Be$_3$HgS$_4$ [P$\bar{4}$3m]; PBE0; computed lowest direct band-gap energy E$_{dir}$: 4.110 eV; shear modulus (VRH average): 43.07 GPa; VRH-averaged elastic modulus E: 110.9 GPa; C11: 130.9 GPa; C12: 64.88 GPa; C44: 51.48 GPa
GaAlSe2 [P-6m2], -1% biaxial strain in the (0001) plane; DD-r²SCANH; computed lowest direct band-gap energy E$_{dir}$: 3.003 eV; median of the optical transition energies: 6.436 eV
ordered Ge$_{0.875}$Si$_{0.125}$ [P$\bar{4}$3m]; HSE06; computed lowest direct band-gap energy E$_{dir}$: 1.169 eV
Ge$_7$Si$_5$ [Pm]; LDA; computed lowest direct band-gap energy E$_{dir}$: 0.459 eV
Pb$_5$HgSe$_3$Te$_3$ [P3m1]; CAM-B3LYP; computed lowest direct band-gap energy E$_{dir}$: 3.147 eV
Pb5ZnSe6 [C2/m], +3% uniaxial strain along [001]; LDA; computed lowest direct band-gap energy E$_{dir}$: 0.569 eV
C$_{28}$H$_{16}$N$_2$ [C2/c], at 6 GPa; SCC-DFTB+LJ (tight binding); computed lowest direct band-gap energy E$_{dir}$: 1.821 eV
Mg$_3$Al$_2$O$_6$ [R3m]; LDA; computed lowest direct band-gap energy E$_{dir}$: 3.583 eV